Computed values

At the ωB97M-V//r²SCAN+rVV10 level, the reaction C4H12NSi* + H2O → C4H13NOSi + H* at a full inhibitor layer of bis(dimethylamino)dimethylsilane (bound by SiMe2(NMe2)2 + H* → SiC4H12N* + C2H7N; 2.3 per nm²) on monoclinic ZrO2(-111), hydroxylated (4.5 bridging OH per nm²) (1.33 nm² surface unit cell) (remark: r2SCAN+rVV10 missed its lab check on layers' densities and losses; a higher saddle may lie on the way) shows an activation barrier (from the adsorbed state) of 1.52 eV and a transition-state energy (relative to the separated reactants) of 0.46 eV.
According to r²SCAN+rVV10, the etch step (*Si)3SiF + H2O(g) → (*Si)2SiF(OH) + *SiH (H2O breaking the Si-Si back bond) on Si(111) surface with each topmost Si atom bonded to one F atom (1.15 nm² supercell) (remark: this method missed its lab check on barriers) has an activation barrier (from the adsorbed state) of 1.42 eV, a transition-state energy (relative to the separated reactants) of 1.13 eV, a reverse barrier of 1.49 eV and an overall barrier (largest rise from any state to a later one) of 1.42 eV.